Calculated properties

amorphous In2O3, O atom (bonded to 4 In; 3.49 Å from the defect) at an O vacancy holding two H (charge 0; as two H on metals; the missing O was bonded to 4 In; nearest metals In at 2.1 Å, In at 2.2 Å, In at 2.4 Å, In at 2.9 Å and In at 3.9 Å); DFT-r2SCAN (remark: such values missed their lab check; a learned potential made the glass); C_Q(¹⁷O) 2.64 MHz; electric-field-gradient (EFG) asymmetry η 0.75
Mn-substituted In2O3 (Ia-3, 3.12% of In atoms replaced, dopant density 9.5×10²⁰ cm⁻³), periodic array of neutral dopants, site beside 6 O, at the undoped r2SCAN lattice, site symmetry 2, no spin-orbit coupling; DFT-r2SCAN (remark: not checked against measurements; another form is close in energy, and other methods may prefer it); rms electron–defect scattering matrix element of the dopant multiplied by supercell volume Ω, for q = 0.62 Å⁻¹ at 1.21 eV from the conduction band edge 43 eV Å³
am-Ta2O5 with a surface OH concentration of 4.7 per nm², O atom (in C3H8AlO2; bonded to C and Al; accepting an H bond from O) of the adsorbed product of the step O-AlMe(OiPr)* + H2O → O-Al(OH)(OiPr)* + CH4 (earlier: AlMe2(OiPr) monomer binds at O-H and loses Me as CH4), coverage 0.79 per nm²; PBEsol ΔSCF on r2SCAN+rVV10 geometries (remark: its lab check passed, but had no case like this; one small patch, and a learned potential made the glass; the surface is metastable, as it has a lower form; the product may have lower forms); binding energy Eb of the oxygen 1s level with respect to the vacuum level of the surface without adsorbates (calibrated to one measured line) 535.85 eV; O 1s CLS relative to the substrate component 0.51 eV
beta-trisilicon tetranitride (space group #176), pair made of Ge substituting for Si and Hf substituting for Si, net spin 1 μB at charge -1 and 0 μB at charge -2, in a metastable form at charge -1; HISS (remark: it has rearranged away from the named sites; one charge is never the lowest (negative U); such values missed their lab check); vertical PL energy, conduction band electron captured by the defect at q = -1 1.58 eV; vertical excitation energy from the defect level to the CBM, initial charge state -2 4.71 eV; Eem^vert (h⁺ capture, initial q = -2) 1.92 eV; Franck-Condon photoionization energy for hole release from charge -1 5.04 eV
amorphous multicomponent oxide with In, Ga and Zn cations in a mole ratio of 4:1:1, O atom (bonded to 2 In and 1 Ga; 3.78 Å from the defect) at interstitial H (charge +1; as a hydroxyl; nearest metals In at 2.5 Å, In at 2.5 Å, In at 2.8 Å, In at 3.0 Å and In at 3.3 Å); LAK on r2SCAN geometries (remark: such values missed their lab check; a learned potential made the glass); C_Q(¹⁷O) 4.45 MHz
MgI2 bilayer with antiparallel layers shifting laterally from AbC AcB to AbC BaC stacking order, sites lettered from the bottom, anions in capitals; DFT (LDA) (remark: not checked against measurements; the LDA lacks long-range dispersion); Eb 7.27 meV/Å²
cobalt metal (space group #194), self-supporting film (orientation (0001), thickness 1.19 nm), 6 atomic layers, with 9.6 O atoms/nm² adsorbed in an ordered layer on the top face, 300 K, current along [1-100]; DFT-PBEsol (remark: not checked against measurements; for the clean film: a lower magnetic state may have been missed); G_bal/G_bal,clean along the same crystal direction 0.836
substitutional C on an Hf site near the amorphous HfO2/amorphous SiO2 interface, 0.1 Å into the amorphous SiO2 from interface 2, at a site bonded to 7 O; DFT-HSE06 (remark: one site in one model; a metastable level; includes a wider rearrangement of the stack; not converged with the cell's size; this method missed its lab check); Et − Ev (-2/-3), a-HfO2 5.29 eV; trap level (-2/-3) below EC of a-HfO2 0.26 eV; Et − Ev (-2/-3), a-SiO2 5.76 eV; trap level (-2/-3) below EC of a-SiO2 1.71 eV; Et − Ev (-3/-4), a-HfO2 4.21 eV; trap level (-3/-4) below EC of a-HfO2 1.34 eV
tantalum monocarbide (space group #225), vacancy-assisted Rh migration, on Ta's site, paired with a vacancy of Ta; RPBE on r2SCAN geometries (remark: the same calculation in r2SCAN missed its lab check); Ea for diffusion at constant cv 4.11 eV
aqueous cleavage of the Si-Si bond of SiHF-Si on an edge of a ten-atom silicon cage capped with H, as on a (100) face (a cluster model of silicon), by HF with H3O⁺, 3 further explicit waters, etchant at 1 mol/L, its parts already together, associative path; r2SCAN-D4/SMD//B3LYP-D4 (remark: this method missed its lab check; B3LYP-D4 and ωB97M-V disagree, so the saddle may be misplaced); ΔG‡(25 °C, largest rise from reactants or any earlier minimum) 100.8 kJ/mol; log10 of the Eyring rate constant per bond (s⁻¹) at 25 °C and 1 M preassociated etchant -4.9
zinc-blende gallium(III) phosphide, Cu substituting for Ga, charge -1, spin 1/2, about C1 symmetry, nucleus: P with 4 Ga at 2.36 to 2.39 Å, 5.93 Å from the atom with the most spin; PBEsol on HSE06 geometries; atomic spin population (Voronoi partitioning) 0.033 electrons
fivefold site of GaF3(01-12), ligand transfer F* + HCl → Cl* + HF, which hands Cl to a top Ga atom (originally bonded to 5 F), 2.01 nm² cell; ωB97M-V//r2SCAN+rVV10 (remark: not checked against measurements; the ligand ends on another atom); ΔEr from the lowest-energy bound state found to the separated products 1.31 eV